Relaxed structures from a DFT study of MoF6 adsorbed on Mo(321) precovered with 5.4 CH3 per nm²

They can include metastable forms and reference structures, such as a clean host or a free molecule. Learned potentials proposed many of the starting structures, and made any amorphous part.

A slab (C6F6H18Mo67), relaxed in rev-vdW-DF2 with the first 30 atoms held:
97
Lattice="9.9571 0 0 -1.9914 11.1768 0 0 0 27.5" pbc="T T F"
Mo 0 0 6
Mo 7.966 1.863 6
Mo 5.974 3.726 6
Mo 3.983 5.588 6
Mo 1.991 7.451 6
Mo 0 9.314 6
Mo 2.987 0.532 6.841
Mo 0.996 2.395 6.841
Mo 8.961 4.258 6.841
Mo 6.97 6.121 6.841
Mo 4.978 7.983 6.841
Mo 2.987 9.846 6.841
Mo 5.974 1.065 7.683
Mo 3.983 2.927 7.683
Mo 1.991 4.79 7.683
Mo 0 6.653 7.683
Mo 7.966 8.516 7.683
Mo 5.974 10.379 7.683
Mo 8.961 1.597 8.525
Mo 6.97 3.46 8.525
Mo 4.978 5.322 8.525
Mo 2.987 7.185 8.525
Mo 0.996 9.048 8.525
Mo -0.996 10.911 8.525
Mo 3.983 0.266 9.366
Mo 1.991 2.129 9.366
Mo 0 3.992 9.366
Mo 7.966 5.854 9.366
Mo 5.974 7.717 9.366
Mo 3.983 9.58 9.366
Mo 6.99 0.801 10.21
Mo 4.991 2.667 10.235
Mo 3.017 4.523 10.217
Mo 1.018 6.391 10.21
Mo -0.974 8.259 10.208
Mo 6.973 10.124 10.213
Mo 0.025 1.316 11.064
Mo 8.006 3.173 11.059
Mo 6.005 5.04 11.068
Mo 4.022 6.901 11.066
Mo 2.022 8.767 11.083
Mo 0.042 10.629 11.063
Mo 2.99 1.868 11.878
Mo 1.015 3.726 11.885
Mo -0.988 5.605 11.852
Mo 6.969 7.449 11.871
Mo 4.984 9.347 11.885
Mo 2.984 11.166 11.898
Mo 5.971 2.315 12.718
Mo 2.007 6.074 12.707
Mo -0.047 7.91 12.722
Mo 7.964 9.776 12.707
Mo 7.993 0.522 12.807
Mo 3.972 4.199 12.844
Mo 0.977 1.036 13.461
Mo 8.984 3.046 13.476
Mo 6.966 4.777 13.454
Mo 5.016 6.763 13.499
Mo 2.979 8.458 13.518
Mo 0.968 10.481 13.557
Mo 1.937 3.486 14.343
Mo -0.065 5.329 14.345
Mo 7.973 7.214 14.325
Mo 5.997 8.994 14.344
Mo 3.888 10.858 14.343
Mo 3.815 1.559 14.371
C 9.096 1.308 14.925
C 5.171 5.019 14.957
F 1.319 8.796 14.977
H 8.255 0.573 15.053
H 4.377 4.237 15.082
H 0.017 0.825 15.439
H 6.066 4.544 15.449
H 8.801 2.167 15.583
H 4.866 5.864 15.628
H 1.409 6.208 15.882
F 5.177 0.948 15.958
H 2.669 5.049 16.01
C 1.565 5.105 15.959
H -1.255 8.638 16.041
C 7.599 8.777 15.99
F 4.993 9.843 16.025
H 7.51 9.881 15.99
C 2.682 2.269 16.207
C 8.652 5.965 16.185
Mo 2.725 9.836 16.332
H 1.632 2.598 16.393
H 8.791 4.878 16.386
H 7.571 6.116 16.387
H 2.663 1.211 16.528
F 2.954 7.995 16.7
H 3.325 2.832 16.905
H 1.17 4.778 16.933
H -0.743 6.534 16.941
H 7.148 8.404 16.923
F 0.982 10.33 16.917
F 3.486 10.465 17.92

A slab (C6F6H18Mo67), relaxed in rev-vdW-DF2 with the first 30 atoms held:
97
Lattice="9.9571 0 0 -1.9914 11.1768 0 0 0 27.5" pbc="T T F"
Mo 0 0 6
Mo 7.966 1.863 6
Mo 5.974 3.726 6
Mo 3.983 5.588 6
Mo 1.991 7.451 6
Mo 0 9.314 6
Mo 2.987 0.532 6.841
Mo 0.996 2.395 6.841
Mo 8.961 4.258 6.841
Mo 6.97 6.121 6.841
Mo 4.978 7.983 6.841
Mo 2.987 9.846 6.841
Mo 5.974 1.065 7.683
Mo 3.983 2.927 7.683
Mo 1.991 4.79 7.683
Mo 0 6.653 7.683
Mo 7.966 8.516 7.683
Mo 5.974 10.379 7.683
Mo 8.961 1.597 8.525
Mo 6.97 3.46 8.525
Mo 4.978 5.322 8.525
Mo 2.987 7.185 8.525
Mo 0.996 9.048 8.525
Mo -0.996 10.911 8.525
Mo 3.983 0.266 9.366
Mo 1.991 2.129 9.366
Mo 0 3.992 9.366
Mo 7.966 5.854 9.366
Mo 5.974 7.717 9.366
Mo 3.983 9.58 9.366
Mo 6.987 0.803 10.207
Mo 4.989 2.671 10.227
Mo 3.008 4.54 10.231
Mo 1.025 6.394 10.203
Mo -0.968 8.26 10.212
Mo 6.976 10.117 10.212
Mo 0.026 1.308 11.059
Mo 8.004 3.171 11.055
Mo 6.012 5.043 11.061
Mo 4.017 6.903 11.08
Mo 2.024 8.758 11.091
Mo 0.041 10.628 11.063
Mo 2.987 1.864 11.876
Mo 1.011 3.724 11.871
Mo -0.963 5.599 11.862
Mo 6.964 7.452 11.872
Mo 4.994 9.351 11.88
Mo 2.98 11.169 11.897
Mo 5.97 2.309 12.713
Mo -0.041 7.92 12.724
Mo 7.966 9.778 12.715
Mo 7.992 0.519 12.801
Mo 4.022 4.177 12.814
Mo 2.032 6.064 12.829
Mo 0.975 1.017 13.464
Mo 8.969 3.017 13.473
Mo 6.948 4.769 13.455
Mo 5.048 6.77 13.493
Mo 3.015 8.526 13.517
Mo 0.965 10.482 13.566
Mo 1.951 3.463 14.288
Mo -0.143 5.29 14.289
Mo 7.983 7.205 14.334
Mo 3.906 10.878 14.339
Mo 3.796 1.587 14.383
Mo 6.015 8.999 14.353
H 2.627 6.395 14.795
C 9.097 1.299 14.946
C 5.185 5.01 14.952
F 1.336 8.823 15.001
H 8.277 0.561 15.118
H 4.381 4.243 15.082
C 1.874 5.636 15.251
H 0.045 0.837 15.438
H 6.074 4.535 15.456
H 8.821 2.17 15.596
H 4.894 5.873 15.608
H 2.563 5.003 15.857
F 5.161 0.965 15.958
H 1.367 6.264 16.005
C 7.597 8.757 16.009
F 5.001 9.876 16.023
H 7.484 9.86 16.027
H -1.255 8.644 16.057
C 2.699 2.385 16.22
C 8.739 5.995 16.196
Mo 2.721 9.901 16.347
H 1.677 2.821 16.4
H 9.071 4.933 16.36
H 7.686 5.977 16.53
H 2.6 1.355 16.608
F 2.933 8.077 16.8
H 3.395 2.936 16.876
H -0.648 6.625 16.897
H 7.153 8.362 16.936
F 0.972 10.406 16.905
F 3.492 10.537 17.928

A slab (C6F6H18Mo67), relaxed in rev-vdW-DF2 with the first 30 atoms held:
97
Lattice="9.9571 0 0 -1.9914 11.1768 0 0 0 27.5" pbc="T T F"
Mo 0 0 6
Mo 7.966 1.863 6
Mo 5.974 3.726 6
Mo 3.983 5.588 6
Mo 1.991 7.451 6
Mo 0 9.314 6
Mo 2.987 0.532 6.841
Mo 0.996 2.395 6.841
Mo 8.961 4.258 6.841
Mo 6.97 6.121 6.841
Mo 4.978 7.983 6.841
Mo 2.987 9.846 6.841
Mo 5.974 1.065 7.683
Mo 3.983 2.927 7.683
Mo 1.991 4.79 7.683
Mo 0 6.653 7.683
Mo 7.966 8.516 7.683
Mo 5.974 10.379 7.683
Mo 8.961 1.597 8.525
Mo 6.97 3.46 8.525
Mo 4.978 5.322 8.525
Mo 2.987 7.185 8.525
Mo 0.996 9.048 8.525
Mo -0.996 10.911 8.525
Mo 3.983 0.266 9.366
Mo 1.991 2.129 9.366
Mo 0 3.992 9.366
Mo 7.966 5.854 9.366
Mo 5.974 7.717 9.366
Mo 3.983 9.58 9.366
Mo 6.987 0.802 10.207
Mo 4.988 2.671 10.227
Mo 3.008 4.54 10.231
Mo 1.025 6.394 10.203
Mo -0.968 8.26 10.211
Mo 6.975 10.117 10.211
Mo 0.026 1.308 11.059
Mo 8.004 3.171 11.055
Mo 6.012 5.043 11.061
Mo 4.017 6.903 11.081
Mo 2.024 8.758 11.091
Mo 0.041 10.627 11.063
Mo 2.988 1.864 11.876
Mo 1.011 3.724 11.871
Mo -0.964 5.599 11.862
Mo 6.964 7.452 11.872
Mo 4.994 9.351 11.881
Mo 2.98 11.169 11.897
Mo 5.97 2.309 12.713
Mo -0.042 7.919 12.724
Mo 7.965 9.778 12.715
Mo 7.993 0.518 12.801
Mo 4.022 4.176 12.816
Mo 2.03 6.063 12.83
Mo 0.976 1.016 13.464
Mo 8.969 3.016 13.473
Mo 6.948 4.77 13.455
Mo 5.048 6.77 13.493
Mo 3.014 8.526 13.516
Mo 0.966 10.481 13.566
Mo 1.951 3.461 14.289
Mo -0.143 5.288 14.288
Mo 7.983 7.206 14.334
Mo 3.904 10.878 14.338
Mo 3.798 1.585 14.382
Mo 6.015 9 14.355
H 2.625 6.396 14.793
C 9.098 1.297 14.947
C 5.185 5.008 14.951
F 1.333 8.822 15.002
H 8.284 0.554 15.123
H 4.382 4.238 15.079
C 1.874 5.634 15.251
H 0.051 0.84 15.436
H 6.074 4.531 15.453
H 8.82 2.168 15.596
H 4.892 5.867 15.611
H 2.568 4.998 15.848
F 5.164 0.966 15.957
H 1.376 6.259 16.012
C 7.599 8.759 16.008
F 4.996 9.875 16.023
H 7.475 9.861 16.026
H -1.253 8.657 16.052
C 2.698 2.381 16.22
C 8.744 6.002 16.195
Mo 2.718 9.9 16.347
H 1.678 2.821 16.398
H -0.87 4.943 16.36
H 7.694 5.974 16.538
H 2.593 1.352 16.607
F 2.933 8.077 16.799
H 3.395 2.93 16.876
H -0.645 6.637 16.892
H 7.161 8.361 16.938
F 0.971 10.407 16.91
F 3.491 10.538 17.928

A slab (C6F6H18Mo67, net moment 0.8 μB), relaxed in rev-vdW-DF2 with the first 30 atoms held:
97
Lattice="9.9571 0 0 -1.9914 11.1768 0 0 0 27.5" pbc="T T F"
Mo 0 0 6
Mo 7.966 1.863 6
Mo 5.974 3.726 6
Mo 3.983 5.588 6
Mo 1.991 7.451 6
Mo 0 9.314 6
Mo 2.987 0.532 6.841
Mo 0.996 2.395 6.841
Mo 8.961 4.258 6.841
Mo 6.97 6.121 6.841
Mo 4.978 7.983 6.841
Mo 2.987 9.846 6.841
Mo 5.974 1.065 7.683
Mo 3.983 2.927 7.683
Mo 1.991 4.79 7.683
Mo 0 6.653 7.683
Mo 7.966 8.516 7.683
Mo 5.974 10.379 7.683
Mo 8.961 1.597 8.525
Mo 6.97 3.46 8.525
Mo 4.978 5.322 8.525
Mo 2.987 7.185 8.525
Mo 0.996 9.048 8.525
Mo -0.996 10.911 8.525
Mo 3.983 0.266 9.366
Mo 1.991 2.129 9.366
Mo 0 3.992 9.366
Mo 7.966 5.854 9.366
Mo 5.974 7.717 9.366
Mo 3.983 9.58 9.366
Mo 6.986 0.798 10.217
Mo 5 2.661 10.225
Mo 3.004 4.524 10.217
Mo 1.017 6.385 10.224
Mo -0.979 8.25 10.218
Mo 6.99 10.113 10.226
Mo 0.021 1.331 11.049
Mo 5.998 5.056 11.049
Mo 2.014 8.782 11.045
Mo 8.006 3.171 11.07
Mo 4.024 6.896 11.069
Mo 0.039 10.623 11.069
Mo 3 1.855 11.862
Mo 1.007 3.725 11.924
Mo -0.984 5.58 11.867
Mo 6.981 7.451 11.925
Mo 4.987 9.307 11.867
Mo 2.999 11.175 11.928
Mo 6.001 2.401 12.73
Mo 2.015 6.124 12.734
Mo 7.988 9.851 12.734
Mo 7.969 0.499 12.777
Mo 3.993 4.225 12.77
Mo 0.005 7.951 12.755
Mo 1.014 1.119 13.496
Mo 8.965 2.95 13.523
Mo 6.995 4.847 13.497
Mo 4.985 6.67 13.519
Mo 3.007 8.567 13.488
Mo 0.997 10.398 13.517
Mo 3.93 1.567 14.308
Mo 1.997 3.505 14.275
Mo -0.046 5.288 14.314
Mo 7.971 7.24 14.278
Mo 5.925 9.014 14.315
Mo 3.993 10.965 14.283
C 2.145 0.203 15.418
C 8.113 3.92 15.443
C 4.132 7.663 15.412
H 1.068 0.452 15.638
H 7.033 4.166 15.643
H 3.052 7.888 15.623
H 8.234 2.878 15.82
H 4.268 6.627 15.803
H 0.273 10.343 15.805
H 2.722 0.842 16.134
H 6.498 1.047 16.145
C 5.381 1.076 16.057
C 1.369 4.679 16.08
H 4.68 8.318 16.135
C 7.339 8.462 16.079
H 8.679 4.563 16.16
H 2.477 4.731 16.217
H -1.509 8.469 16.206
H 5.155 2.143 16.284
F 0.837 8.025 16.345
H 7.073 9.514 16.339
H 1.06 5.71 16.366
H 0.964 3.989 16.84
H 4.962 0.443 16.856
H 6.916 7.808 16.861
F 2.476 9.568 17.726
F 2.469 6.956 18.152
Mo 1.155 8.302 18.237
F -0.151 9.658 18.174
F -0.171 7.003 18.545
F 1.456 8.585 20.048
